Computed values

Formula & Case & Theory & Mean length of the bonds involved in the stretch [Å] \\
\hline
α-quartz SiO2(0001) with 9.7 geminal silanols per nm² & band of the Si-O stretch of OH bonded to Si (mixed with the motion of the slab's own bonds; the lower in wavenumber of 2 such; one mode per cell), 1.4 nm² cell & GGA-PBEsol & 1.649 \\
Si(100)-(2×1), with one OH and one H on each dimer, and every OH on the same side of the row & band of the Si-O stretch of OH bonded to Si (4 modes per cell), 1.2 nm² cell & rev-vdW-DF2 & 1.685 \\